Crystal  Symmetry  Case  Method  Remark  Result
MoN$_{4}$Nb$_{2}$Zr  Cm, no. 8  +2% (100) biaxial strain  PET-OMat-S (machine-learned potential)  -  energy relative to the unstrained cell 12.02 meV/atom; mean in-plane stress, positive in tension 8.030 GPa
θ-NTa  P$\bar{6}$m2, no. 187  +3.6% [0001] uniaxial strain, lateral dimensions fixed  DFT-PBE  -  mean distance to the nearest neighbour 2.270 Å; shortest distance from Ta to its first shell of neighbours 2.270 Å; longest distance from Ta to its first shell of neighbours 2.270 Å
AlB2-type B$_{2}$Nb  -  under uniaxial strain of +1% in the [1$\bar{1}$00] direction  DFT-r2SCAN  -  density of states within about 0.2 eV of the Fermi level 0.324 states/eV per atom; mean Fermi velocity 8.491 10⁵ m/s; energy relative to the unstrained cell 1.614 meV/atom; uniaxial stress, positive in tension 5.281 GPa
SbGaP2  P-4m2  -  DFT-PBE  -  density 4.124 g/cm³; mean distance to the nearest neighbour 2.486 Å; lattice constant a 3.991 Å; lattice constant c 6.408 Å; mean distance from the Sb site to its 4 nearest neighbours 2.729 Å
sillimanite (Al$_{2}$O$_{5}$Si)  -  +1.6% biaxial (100) strain at constant perpendicular cell length  rigid-ion Morse (force field)  -  energy relative to the unstrained cell 7.166 meV/atom; mean in-plane stress, positive in tension 6.918 GPa
GeN$_{2}$OSi  P2$_{1}$, no. 4  +0.75% (100) biaxial strain  PET-OMAD-S (machine-learned potential)  -  volume 13.0 Å³ per atom
CrMoN$_{2}$  P$\bar{3}$m1, no. 164  -  MACE-MPA-0 (machine-learned potential)  -  energy of formation -0.44 eV per atom
NbO$_{8}$Ti$_{2}$V  Cm, no. 8  +2% (001) biaxial strain  DFT-r2SCAN  -  largest spin moment on one atom 1.559 μB
AlGa$_{2}$In$_{3}$Sb$_{6}$  P3m1, no. 156  -  PET-OMat-S (machine-learned potential)  -  bulk modulus 40 GPa
CrLuO$_{3}$  Pnma, no. 62  -  SevenNet-l3i5 (machine-learned potential)  not the ground state  lowest optical phonon at the zone centre (negative if imaginary) 66.85 cm⁻¹
CoMnNi$_{2}$  Pmmm, no. 47  -  revPBE  -  density of states within about 0.4 eV of the Fermi level 1.222 states/eV per atom; largest spin moment on one atom 2.842 μB
NbWS4  P-6m2  -  DFT-r2SCAN  doubtful: it includes the strain energy of another functional's geometry  energy of formation -1.01 eV per atom
AuInSn$_{2}$  P4mm, no. 99  -  DFT-PBEsol  -  energy of formation -0.07 eV per atom
LuScTa2O8  P2  -  DFT-PBEsol  -  lattice constant a 4.889 Å; lattice constant b 5.677 Å; lattice constant c 5.146 Å; density 8.259 g/cm³; mean distance to the nearest neighbour 1.962 Å; β of the conventional cell 92.42 °
Co$_{3}$Fe  P4/mmm, no. 123  +2% (100) biaxial strain  PW91  -  calculated band gap 0.00 eV
Se$_{3}$TeW$_{2}$  P$\bar{3}$m1, no. 164  -  PBE+D3(BJ)  -  hole mass (harmonic mean over directions) 1.356 m_e; energy relative to the P3m1 order with 6% unlike pairs 1.049 meV/atom
C  -  free-standing 2D crystal, uniaxial strain of +1% in the sheet plane, transverse to the shortest primitive vector  GFN1-xTB (tight binding)  -  lowest optical phonon at the zone centre (negative if imaginary) 771.6 cm⁻¹
GeSb$_{2}$Se$_{2}$Te$_{2}$  -  free-standing 2D crystal, uniaxial Δa/a$_{0}$ = -1.5%, with a the shortest lattice vector  rVV10  -  energy relative to the unstrained cell 1.216 meV/atom; uniaxial stress, positive in tension -1.204 N/m
Cl$_{6}$CrK$_{3}$Na  R$\bar{3}$m, no. 166  at 4 GPa  DFT-r2SCAN  -  net moment 0.36 μB per atom
LuGdIn2  Fm-3m  -  PBE+U  doubtful  density of states within about 0.2 eV of the Fermi level 0.577 states/eV per atom; spin polarisation near the Fermi level -5.95 %
C$_{4}$CrHf$_{2}$Zr  C2/m, no. 12  -  PET-OMat-S (machine-learned potential)  -  volume 11.7 Å³ per atom
Cd4SSeTe2  Pm  -  GLLB-SC  doubtful  hole mass (harmonic mean over directions) 0.526 m_e
PtS$_{4}$Sn  P2/m, no. 10  -0.5% (100) biaxial strain  PBE+D3(BJ)  -  lattice constant a 5.339 Å; lattice constant b 3.614 Å; lattice constant c 6.226 Å; density 6.111 g/cm³; mean distance to the nearest neighbour 2.426 Å; shortest distance from Pt to its first shell of neighbours 2.401 Å
antiperovskite Ca3SnO  Pm-3m  +2.25% shear strain between [001] and [110]  SevenNet-l3i5 (machine-learned potential)  -  energy relative to the unstrained cell 1.279 meV/atom; shear stress 0.800 GPa